Crystal; Symmetry; System; Functional; Remark; Result
Sc2AlN3; Imm2; -; PET-OMat-S (machine-learned potential); -; enthalpy of formation -1.52 eV per atom
phenacite-type germanium(IV) nitride; -; ε_biax = +1% in the (0001) plane; PBE; -; mean biaxial stress (tension positive) 3.855 GPa
calcium palladium phosphide CaPd2P2; I4/mmm; -; LDA; -; V/N 15.9 Å3/atom
MgMnSeTe; Pmm2; -; WC; doubtful: it includes the strain energy of another functional's geometry; enthalpy of formation -0.56 eV per atom